Computed values

Formula & Case & Theory & Remark & Result \\
\hline
decomposition of surface-bound SiH$_2$Br$_2$ to surface-bound SiHBr$_2$ and H on Si-terminated ZrSi$_2$(021) (c < a < b) & - & RPBE//rev-vdW-DF2 & the reactant is unbound in this method, so this means little & activation energy (E$_a$) relative to the adsorbed reactant state 0.25 eV \\
the reaction Ru(CH3C(CH2)CH3)Cl(CO)3* → RuCl(CO)3* + CH3C(CH2)CH3* on Al/Ru-terminated RuAl(110) & - & RPBE//rev-vdW-DF2 & a ligand is bound by another atom than usual; the barrier may be far too high, as the path may not begin at the reactant's lowest pose & activation energy (E$_a$) relative to the adsorbed reactant state 0.87 eV \\
reaction Ni(tmeda)(C2H5)Cl* → Ni(tmeda)(C2H4)Cl* + H* on Al-terminated NiAl(100) & tmeda: tetramethylethylenediamine & rev-vdW-DF2 & this method missed its lab check; a bond is so stretched that an adsorbate may be little more than its pieces; a pose with a barely broken bond is lower; the path may rise further; only an estimate, as no saddle converged & activation energy (E$_a$) relative to the adsorbed reactant state 0.19 eV \\
dissociation of adsorbed Ta(CH$_3$)$_2$Cl$_2$ to adsorbed Ta(CH$_3$)Cl$_2$ and CH$_3$ on N-terminated ε-TaN(10-11) & - & r²SCAN+rVV10//rev-vdW-DF2 & the same calculation in rev-vdW-DF2 missed its lab check; an earlier saddle may be higher & activation energy (E$_a$) relative to the adsorbed reactant state 0.33 eV \\
elementary step cyclo[CH(SiI$_2$)CHCHCHCH]* → C5H5* + SiI$_2$* on HfSi(210) (Si termination, cell axes b < c < a) & - & r²SCAN+rVV10//rev-vdW-DF2 & the same calculation in rev-vdW-DF2 missed its lab check & activation energy (E$_a$) relative to the adsorbed reactant state 0.55 eV \\
bond-breaking step HCOOH* → COOH* + hydrogen adatom on molybdenum (110) with a preadsorbed (CH$_3$)$_3$CN density of 2.9 nm⁻² & simulation cell of 1.75 nm² in the surface plane & r²SCAN+rVV10//rev-vdW-DF2 & the same calculation in rev-vdW-DF2 missed its lab check on clean surfaces' barriers & activation energy (E$_a$) relative to the adsorbed reactant state 0.21 eV; reverse activation barrier from the separately adsorbed products 1.00 eV \\
the reaction Ti(C6H6)2* → Ti(C6H6)* + C6H6* on Si/Ti-terminated C54-TiSi2(131) (axes a < b < c) & - & optB88-vdW//rev-vdW-DF2 & the same calculation in rev-vdW-DF2 missed its lab check; the saddle is mainly another motion than the bond's breaking & activation energy (E$_a$) relative to the adsorbed reactant state 0.55 eV; transition-state energy referenced to the vapor-phase reactant -0.94 eV \\
surface reaction Al(C$_2$H$_5$)$_2$(CH$_3$O)* → Al(C$_2$H$_5$)(CH$_3$O)* + C$_2$H$_5$* over Al-terminated D0_23-ZrAl$_3$(110) & - & r²SCAN+rVV10//rev-vdW-DF2 & the same calculation in rev-vdW-DF2 missed its lab check & activation energy (E$_a$) relative to the adsorbed reactant state 0.04 eV; transition-state energy referenced to the vapor-phase reactant -2.23 eV \\
Al(CH$_3$)$_3$I* → Al(CH$_3$)$_3$* + I* on Al/Cu-terminated θ-CuAl$_2$(101) & - & rev-vdW-DF2 & this method missed its lab check; only an estimate, as no saddle converged & activation energy (E$_a$) relative to the adsorbed reactant state 0.10 eV \\
elementary step CH$_2$C* + * → CH$_2$* + C* on Rh(100) & - & RPBE//rev-vdW-DF2 & further bonds break past the saddle & activation energy (E$_a$) relative to the adsorbed reactant state 1.21 eV \\
reaction Ir(MeCp)(chd)* → Ir(MeCp)* + chd* on Ir(111) precovered with 5.6 NH per nm² & 1.61 nm² cell, chd: 1,3-cyclohexadiene & rev-vdW-DF2 & this method missed its lab check on clean surfaces' barriers; the layer has a lower arrangement that the search missed; the search may have missed a lower arrangement of the layer; a lower path, on which other bonds change too, may exist; DFT didn't follow the whole path & activation energy (E$_a$) relative to the adsorbed reactant state 1.91 eV; transition-state energy referenced to the vapor-phase reactant 0.93 eV \\
the reaction SiHCl3* → SiHCl2* + Cl* on Ni/Si-terminated NiSi(111) precovered with 6.9 Cl per nm² & 1.16 nm² cell & r²SCAN+rVV10//rev-vdW-DF2 & the same calculation in rev-vdW-DF2 missed its lab check on clean surfaces' barriers; the layer rearranges into a higher form than its reference, and a lower one may exist & activation energy (E$_a$) relative to the adsorbed reactant state 2.09 eV; reverse activation barrier from the separately adsorbed products 1.94 eV; transition-state energy referenced to the vapor-phase reactant 1.70 eV \\
reaction Hf(N(CH3)2)3(NH)* → Hf(HN(CH3)2)(N(CH3)2)2N* on Hf/N-terminated HfN(100) & - & RPBE//rev-vdW-DF2 & - & activation energy (E$_a$) relative to the adsorbed reactant state 1.73 eV \\
surface reaction SiH$_3$CH$_3$_ad → SiH$_2$CH$_3$_ad + H_ad on Si-terminated NbSi$_2$(10-12) in the presence of 16.3 coadsorbed F per nm² & simulation cell of 1.53 nm² in the surface plane & rev-vdW-DF2 & this method missed its lab check on clean surfaces' barriers; the surface itself rearranges; it may split as it lands; the layer has a lower arrangement that the search missed; the layer rearranges into a higher form than its reference, and a lower one may exist; may include a further rebuilding of the surface & activation energy (E$_a$) relative to the adsorbed reactant state 1.53 eV \\
transfer of one hydrogen atom from Si$_3$H$_8$* to the surface, leaving SiH$_3$SiHSiH$_3$*, on Cl-modified CoSi(100) (Co/Si-terminated, 8.5 preadsorbed Cl/nm²) & simulation cell of 1.17 nm² in the surface plane & rev-vdW-DF2 & this method missed its lab check on clean surfaces' barriers; the surface itself rearranges; it may split as it lands; the layer rearranges into a higher form than its reference, and a lower one may exist; the barrier may be too low, as DFT didn't follow the whole path & activation energy (E$_a$) relative to the adsorbed reactant state 1.36 eV \\
the reaction Ru(dmpd)2* → Ru(dmpd)* + dmpd* on Ru(10-15) precovered with 5.9 NH per nm² & 1.69 nm² cell, dmpd: 2,4-dimethylpentadienyl & RPBE//rev-vdW-DF2 & the layer rearranges into a higher form than its reference, and a lower one may exist; the search may have missed a lower arrangement of the layer; DFT didn't follow the whole path; the reactant is unbound in this method, so this means little; the top lies below the separated reactants or products & activation energy (E$_a$) relative to the adsorbed reactant state -0.08 eV \\